Computed values

zircon-type hafnium silicate in I4_1/amd, tetragonal, vanadium diffusing interstitially, charge state +2, unpaired electrons: 3 by r²SCAN => migration barrier height along [0 0 1] 1.07 eV, upper-bound migration barrier for 3D percolation 3.17 eV
rhombohedral lanthanum aluminate, F diffusing interstitially, charge state -1 by r²SCAN (remark: this method missed its lab check) => E_m (3D) 0.78 eV
zinc-blende ZnSe in F-43m, cubic, vacancy-mediated Si diffusion on the Zn sublattice, charge state 0 by r²SCAN => E_m (3D) 2.16 eV, highest saddle-point energy for solute jumps 2.16 eV
CuAu-ordered InGaP2 in P-4m2, tetragonal, In diffusing interstitially, ion charge: 3, path: the easiest by r2SCAN on a learned potential's paths => diffusion barrier 0.86 eV
bixbyite scandium oxide in Ia-3, cubic, vacancy-mediated Al diffusion on the Sc sublattice, charge state -3 by r²SCAN => E_m (3D) 2.07 eV, highest saddle-point energy for solute jumps 2.01 eV
rock-salt tantalum carbide in Fm-3m, cubic, vacancy-mediated O diffusion on the C sublattice by r²SCAN => E_m (3D) 3.13 eV, highest saddle-point energy for solute jumps 1.65 eV
zinc-blende ZnTe, In diffusing interstitially, charge state +3 by HSE (remark: In r2SCAN a form with the displaced host atom further from the guest, or the host further rearranged, lies up to 0.9 eV below the lowest compact form; this method missed its lab check) => E_m (3D) 0.64 eV
hexagonal lanthanum oxide, Ca diffusing interstitially, charge state +2 by RPA+ on r2SCAN's orbitals (remark: this method missed its lab check) => hopping barrier within the (0 0 1) plane 1.65 eV
BN in P63/mmc, Au migration by the interstitial mechanism, hexagonal, charge -1 by HSE => barrier to migration along the (0 0 1) plane 0.31 eV
bulk 2H-tungsten diselenide in P6_3/mmc, hexagonal, Fe diffusing interstitially, charge state 0, unpaired electrons: 2 by HSE => barrier to migration along the (0 0 1) plane 0.51 eV
HfO2, Co migration by the interstitial mechanism, polar orthorhombic, charge 0, unpaired electrons: 1 by RPA+ on HSE06's orbitals (remark: this method missed its lab check) => E_mig for diffusion along [0 0 1] 1.50 eV
4H-silicon carbide, vacancy-mediated B diffusion on the C sublattice, charge state +1 by CCSD(T) embedded in RPA+ (remark: The region's orbitals weren't clearly set apart from the rest in both structures, so the two regions may not be alike; this method missed its lab check) => hopping barrier within the (0 0 1) plane 5.24 eV